- clean InN(10-10) surface, neutral Ca atom on In's site, surface supercell of 1.61 nm²: r2SCAN+rVV10 net atomic charge of Ca from Bader analysis, top layer 1.53 e, Bader charge of Ca in the second atomic layer 1.48 e, Bader charge of Ca in the second subsurface layer 1.47 e, Bader charge of Ca in layer 4 1.48 e, Bader charge of the Ca atom in the sixth atomic layer 1.47 e
- reaction Al(CH3CH(CH2)CH3)3* → Al(CH3CH(CH2)CH3)2* + CH3CH(CH2)CH3* on Al/Ni-terminated NiAl(110) precovered with 1.2 iPr-dad per nm², 1.64 nm² cell, iPr-dad: 1,4-diisopropyl-1,4-diazabutadiene: harmonic transition-state theory on optB88-vdW//rev-vdW-DF2 (remark: the same calculation in rev-vdW-DF2 missed its lab check on clean surfaces' barriers; any barrier to entering the layer is left out; may be too fast, as any rise to the separated fragments isn't counted) log10(reaction probability per collision from the gas) at 300 °C, site blocking by the layer ignored -0.4
- gaseous SiCpMe, name: (cyclopentadienyl)(methyl)silicon: binary-encounter-Bethe (BEB) theory on G0W0 levels//ωB97X-D3(BJ) (remark: not checked against measurements) ⟨σ_ion v⟩ for Maxwellian electrons at kT_e = 2 eV 1.1e-15 m³/s, ⟨σ_ion v⟩ for Maxwellian electrons at kT_e = 3 eV 6.7e-15 m³/s, ⟨σ_ion v⟩ for Maxwellian electrons at kT_e = 5 eV 3.5e-14 m³/s, ⟨σ_ion v⟩ for Maxwellian electrons at kT_e = 10 eV 1.6e-13 m³/s
- rutile (TiO2), Hg incorporated on the Ti sublattice, net spin moment: 1 μB for charge -1, 0 μB for charge -2: HISS + one-dimensional multiphonon theory with HSE06 coupling (remark: one charge is never the lowest (negative U); depends on the cell's size; such values missed their lab check badly, and real capture can be far faster) direct multiphonon electron capture cross-section at 300 K, charge state -1 9.4e-24 cm²
- theta-Al2O3, complex of N incorporated on the O sublattice and a H interstitial, charge +1, spin 1/2, on the O site with 3 Al at a mean 1.79 Å, about C1 symmetry, nucleus: O with 3 Al at 1.75 to 1.88 Å, 2.84 Å from the atom with the most spin: HSE06 (remark: this charge is never the stable one) a_iso(¹⁷O) -2.28 MHz, ¹⁷O anisotropic hfi parameter (A∥ − a)/2 -2.40 MHz, nuclear quadrupole coupling constant of ¹⁷O 3.00 MHz, nuclear quadrupole coupling asymmetry η 0.14, spin density integrated over the atom's Voronoi cell 0.012 electrons, p-orbital spin population in the atom's PAW sphere 0.010 electrons
- reaction Ti(CH3CH(CH3)O)2* → Ti(CH3CH(CH3)O)(CH3C(CH3)O)* + H* on Si/Ti-terminated C54-TiSi2(131) (axes a < b < c): rev-vdW-DF2 (remark: this method puts whole depositions too far uphill) reaction energy with each species adsorbed separately 0.41 eV
- α-cristobalite SiO2(101) with 4.9 single silanols per nm², band of the O-H stretch of hydrogen-bonded OH bonded to Si (one mode per cell) at the reacting site before the step O-HfCl3* + HCOOH → O-HfCl2(O2CH)* + HCl (earlier: HfCl4 binds at O-H and loses Cl as HCl), 1.6 nm² cell: rev-vdW-DF2 (remark: such values missed their lab check in r2SCAN+rVV10) vibrational frequency in the harmonic approximation 3487 cm⁻¹
- interstitial Au impurity in hydrogenated silicon carbonitride dielectric (amorphous SiCN:H, [H] = 39 at.%), charge state 0, averaged over the lowest-energy site in each cell: r2SCAN (remark: not checked against measurements; the glass is a bond-switching model; charge or spin leaves the guest in some cells) solution energy with bulk gold as the reference state 1.78 eV, incorporation energy relative to an isolated Au atom -1.65 eV
- fluorinated monoclinic HfO2(-111), with 18.3 F per nm², reaction Hf(OCH3)2* + 2 F* → Hf vacancy + HfF2(OCH3)2(g) at a top Hf atom (originally bonded to 6 F; already out on the surface, 6.3 Å from its lattice site), in a rebuilt form of the surface, 1.31 nm² cell: r2SCAN+rVV10 (remark: not checked against measurements; includes a rearrangement of the surface; the surface has many rebuilt forms, and lower ones may exist; the surface is metastable, as it has a lower form) E_des(etch product) 3.22 eV
- NH3-assisted hydrolysis of the Si–N bond in the silicon nitride cluster model Si(NH2)2(OH)-NH2 in aqueous solution, with 3 extra water molecules treated explicitly, 1 mol L⁻¹ etchant, direct pathway involving no adduct: PBE0-D3(BJ)/SMD//B3LYP-D4 (remark: this method missed its lab check; ωB97M-V's Si-N barriers are far below those from measured etch rates) overall free-energy barrier ΔG‡ (25 °C, largest climb from the reactants or any earlier minimum) 55.4 kJ mol⁻¹, common logarithm of the transition-state theory (TST) rate per bond per second in 1 molar etchant at 25 °C 3.1
- extra O atom at an interstitial site near the amorphous HfO2/amorphous InGaZn4O7 interface, interface 2, 1.6 Å deep in a-HfO2, charge +2 bonded to 1 O, charge -2 bonded to 1 Hf + 1 In + 2 Zn: HSE06 (remark: one site in one model; the defect moves or rebonds away from this site; its depth differs with its charge; this method missed its lab check) effective Hubbard correlation energy U of the defect at charge 0 -0.05 eV, effective Hubbard correlation energy U of the defect at charge -1 0.08 eV
- amorphous Si3N4 with 4.3 NH2 and 4.3 NH per nm², Si atom (in a molecule with no bond to the surface; bonded to N and 3 C) of intact adsorbed SiMe3(NMe2), coverage 0.86 per nm²: PBEsol ΔSCF on r2SCAN+rVV10 geometries (remark: not checked against measurements; one small patch, and a learned potential made the glass; the surface is metastable, as it has a lower form) Si 2p3/2 CLS (reference: Si bonded to N and 3 C in SiMe3(NMe2) vapor) -0.64 eV
- amorphous InGaZnO4 of low density (5.24 g/cm³), O atom (neighbours Zn at 2.00 Å (which has 4 O), In at 2.05 Å (5 O), In at 2.14 Å (5 O), Zn at 2.18 Å (4 O)), defect-free, quenched sample 8, 1 eV broadening, energy scale calibrated to ZnO's measured peak: r2SCAN with half a core hole (remark: such values missed their lab check; a learned potential made the glass) oxygen K-edge photoabsorption onset (defined by σ reaching 0.25 Mb) 531.76 eV, O K-edge XAS centroid (528–548 eV) 538.61 eV, O K-edge XAS peak position (1st of 3 peaks) 533.9 eV, O K-edge XAS peak position (peak 2 of 3) 538.1 eV, energy of the 3rd of 3 peaks in the O K-edge XAS spectrum 542.9 eV
- MoO2Br2* + SiI3* → MoO2Br* + SiBrI3* step on the (110) surface of Mo5Si3 with Si termination: r2SCAN+rVV10//rev-vdW-DF2 (remark: this method puts whole depositions too far uphill) reaction energy with each species adsorbed separately -0.40 eV
- a single C adatom on Al(100): r2SCAN+rVV10 (remark: not checked against measurements) adatom adsorption energy, E_ads = E(slab+atom) − E(slab) − E(atom) -7.012 eV
- a-InZnO (In:Zn = 1:5), O atom (bonded to 4 Zn; 2.69 Å from the defect) at interstitial H (charge +1; as a hydroxyl; nearest metals Zn at 2.4 Å, Zn at 2.5 Å, Zn at 2.5 Å, Zn at 2.6 Å and Zn at 2.6 Å): r2SCAN (remark: not checked against measurements; a learned potential made the glass; includes a lasting rearrangement of the glass; without the cell's charged background, about 0.2 eV higher per unit of positive charge; with the core hole its sign may differ) initial-state oxygen 1s core-electron binding energy minus its mean value in the film without defects -0.47 eV, initial-state contribution to the O 1s binding energy shift, referenced to the same atom with no defect present 0.15 eV
- A-La2O3, Zr incorporated on the La sublattice, charge 0, spin 1/2, about Cs symmetry, nucleus: La with 7 O at 2.34 to 2.77 Å, 6.4 Å from the atom with the most spin, mean of 2 alike: r2SCAN on HSE06 geometries (remark: this charge is never the stable one) spin density integrated over the atom's Voronoi cell 0.004 electrons
- a-GaZnO (Ga:Zn = 1:5), O vacancy holding one H (charge 0; as H on metal; the missing O was bonded to 1 Ga and 2 Zn; nearest metals Ga at 1.6 Å, Zn at 2.1 Å, Zn at 2.9 Å, Zn at 3.1 Å and Zn at 3.5 Å): HSE06 (remark: not checked against measurements; a learned potential made the glass) ΔE vs. the mean of the q+1 and q−1 charge states (state q never stable if ΔE > 0) 0.90 eV
- reaction Rh(EtCp)(chd)* → Rh(cyclo[CH2CHCHCHCHCH])(EtCp)* + H* on Rh(111) precovered with 1.3 (EtCp) per nm², 1.57 nm² cell, chd: 1,3-cyclohexadiene: r2SCAN+rVV10//rev-vdW-DF2 (remark: the same calculation in rev-vdW-DF2 missed its lab check on clean surfaces' barriers; any barrier to entering the layer is left out; the slab's lower magnetic state isn't used) Ea,app (from the gas-phase reactant) -0.78 eV
- an extra C atom in amorphous Ti35Si22N43, mean over cells, without zero-point energy: RPBE on rescaled r2SCAN geometries (remark: not checked against measurements; a most stable site has a host atom moved to another place, and a lower one may have been missed; a site's energy may be too low, if the glass itself settled; a cell of the glass isn't fully settled; a learned potential made the glass) solution energy at the most stable site per atom, relative to diamond -0.21 eV
- single Ru atom adsorbed on Ru(10-15) with 13.3 preadsorbed O atoms per nm², A = 1.35 nm²: rev-vdW-DF2 (remark: the layer rearranges into a higher form than its reference, and a lower one may exist; the search may have missed a lower arrangement of the layer) net Bader charge of the adsorbate 0.88 e, adsorption-induced work function shift Δφ -0.22 eV, highest harmonic vibrational frequency of the adsorbate 338 cm⁻¹
- wurtzite GaN (space group P63mc), Sc on Ga's site next to interstitial H, in its lowest form at each charge: HSE06 (remark: not checked against measurements) relaxation volume at charge -1, Fermi level at the top of the valence band 9.0 Å^3, relaxation volume for q = -1, EF at the CBM 2.9 Å^3, slope of defect formation energy vs. (001) biaxial tensile strain, charge state -1, Fermi level at VBM -139 meV/%, rate of change of the formation energy with uniaxial-stress tensile strain along [100], q = -1, Fermi energy at the valence band edge, lowest value over orientations -50 meV/%, strain coefficient of the formation energy (tension positive) for uniaxial loading along [100] with free lateral relaxation, most positive over orientations, charge -1, Fermi level at EV -42 meV/%
- a-InGaO (In:Ga = 1:1), O atom (bonded to 3 In and 1 Ga at 2.07 to 2.19 Å), defect-free quenched configuration #8: LAK on r2SCAN geometries (remark: such values missed their lab check; a learned potential made the glass) C_Q(¹⁷O) 1.64 MHz
- amorphous In-Ga oxide (In:Ga = 3:1), O atom (bonded to 2 In and 1 Ga; 3.11 Å from the defect) at an O vacancy with one H 2.3 Å away (charge -1; as H on metal; the missing O was bonded to 4 In; the metals nearest to the vacant site are Ga at 1.6 Å, In at 2.2 Å, In at 2.3 Å, In at 2.6 Å and In at 3.7 Å): r2SCAN (remark: not checked against measurements; a learned potential made the glass; it may ionize in a larger cell; metals trap two of the electrons, and in HSE06 such forms are almost never as stable as charge +1; without the cell's charged background, about 0.2 eV higher per unit of positive charge; with the core hole its sign may differ) initial-state oxygen 1s core-electron binding energy minus its mean value in the film without defects -0.17 eV, initial-state contribution to the O 1s binding energy shift, referenced to the same atom with no defect present -0.10 eV
- the reaction SiH3Cl* → SiH3* + Cl* on Si-terminated tetragonal MoSi2(112) precovered with 6.5 Br per nm², 1.24 nm² cell: r2SCAN+rVV10//rev-vdW-DF2 (remark: the same calculation in rev-vdW-DF2 missed its lab check on clean surfaces' barriers; the surface itself rearranges; the layer rearranges into a higher form than its reference, and a lower one may exist; the layer has a lower arrangement that the search missed; the barrier may be too high, as the path starts above the reactants' lowest state) reverse barrier referenced to the products adsorbed separately 2.13 eV
- zinc-blende GaP (space group F-43m), vacancy of Ga, net spin 2 μB at charge -1 and 1 μB at charge -2: HSE06 (remark: the carrier changes its orbital on the way; such barriers missed their lab check, and real ones can be far lower) non-radiative electron-capture barrier by Marcus theory, starting from charge state -1 1.76 eV, Marcus barrier for valence-band hole capture by the -2 charge state 0.44 eV
- a shorted capacitor of tetragonal (P4mm) PbZr0.5Ti0.5O3 (001) between TiN(001) electrodes, 16 cation planes thick, ending in (Zr,Ti)O2 below and PbO above, ordered alloy, rock-salt TiN strained to fit the film, abrupt single-domain model, polarized away from the top interface, planes counted from the interface that the polarization points away from: r2SCAN+rVV10 (remark: not checked against measurements; the electrode is strained by up to 5.5%) layer-projected DOS at the Fermi energy, cation layer 13 0.027 per eV per cation, layer-projected DOS at the Fermi energy, cation layer 14 0.66 per eV per cation, layer-projected DOS at the Fermi energy, cation layer 15 0.028 per eV per cation, layer-projected DOS at the Fermi energy, cation layer 16 0.30 per eV per cation
- polar orthorhombic (Pca21) ZrO2 with Y on 6.25% of the cation sites and H on 3.12% of the anion sites, stress-free, one quasi-random Zr30Y2O62H2 cell: r2SCAN+rVV10 (remark: not checked against measurements) cell parameter a 5.277 Å, b lattice parameter 5.074 Å, c-axis lattice constant 5.104 Å
- cyclo[CH(CH3)CH2N(CH3)2SiO]* on Ni(111): RPBE//rev-vdW-DF2 (remark: the same calculation in rev-vdW-DF2 missed its lab check) ΔE_form against gas-phase CH4, NH3, SiH4, H2O and H2 4.16 eV
- dissociation of adsorbed SiH3N(CH3)2 into adsorbed SiH2N(CH3)2 and H on the Co/Si-terminated CoSi2(110) surface: rev-vdW-DF2 (remark: this method missed its lab check; it probably has a faster way to split; DFT didn't follow the whole path) Ea,app (from the gas-phase reactant) -0.82 eV
- Sb_S defect in a free-standing 1T-PtS2 monolayer: rev-vdW-DF2 (remark: such values missed their lab check) (+1/0) thermodynamic transition level above the valence band edge 0.03 eV, (+1/0) thermodynamic transition level below the conduction band edge 1.73 eV, (+1/0) transition level referenced to vacuum -6.53 eV, (0/−1) thermodynamic transition level above the valence band edge 0.94 eV, (0/−1) thermodynamic transition level below the conduction band edge 0.82 eV, (0/-1) transition level referenced to vacuum -5.62 eV
- aqueous cleavage of the Ti-N bond of Ti(OOH)(OH)2-NHTi(OH)3 (a cluster model of titanium nitride in peroxide) by water, hydrolysis in pure water, 3 additional explicit water molecules: r2SCAN-D4/SMD//B3LYP-D4 (remark: this method missed its lab check; includes the metal's uptake of water; the metal may hold too few waters; forms with a further bridge, which can be much lower, were left out) relative Gibbs energy of the pre-reactive complex (25 °C, separated reactants as zero) -12.7 kJ mol⁻¹, TS Gibbs energy relative to the separated reactants at 25 °C (Ti-N breaks, H transfers) 3.0 kJ mol⁻¹